Ir (Fm-3m), solute Ru on the (111) surface, unreconstructed, with the B step (close-packed, with a triangular microfacet), on the vicinal (332) surface with terraces 12.5 Å wide, one Ru per 8.1 Å of step, with Ru as an adatom on the terrace, in an fcc hollow | GGA-PBEsol (remark: not checked against measurements; on a coarse k-mesh) | energy relative to the most stable adatom site on the terrace 0.16 eV
Rh (Fm-3m), solute Co on the (111) surface, unreconstructed, with the B step (close-packed, with a triangular microfacet), on the vicinal (332) surface with terraces 12.3 Å wide, one Co per 8.0 Å of step, with Co as an adatom on the terrace, in an fcc hollow | GGA-PBEsol (remark: not checked against measurements; on a coarse k-mesh) | energy relative to the most stable adatom site on the terrace 0.10 eV